We ran rev-vdW-DF2 on CCHCHO adsorbed on the Co(0001) surface and found that its shortest C-Co distance (adsorbate C, surface Co) is 1.84 Å, its shortest O-Co distance (adsorbate O, surface Co) is 1.95 Å, its d_max(C-C) within the adsorbate is 1.42 Å, its largest C-H bond length inside the adsorbate is 1.10 Å and its carbon–oxygen bond length in the adsorbate is 1.27 Å. When iPr-amd adsorbed on Al/Co-terminated CoAl(110) (iPr-amd: N,N'-diisopropylacetamidinate) is calculated with rev-vdW-DF2, the shortest C-Co distance (adsorbate C, surface Co) is 2.02 Å, the shortest N-Co distance (adsorbate N, surface Co) is 1.98 Å, the shortest N-Al distance (adsorbate N, surface Al) is 1.93 Å, the d_max(C-C) within the adsorbate is 1.53 Å and the largest C-N bond length inside the adsorbate is 1.51 Å.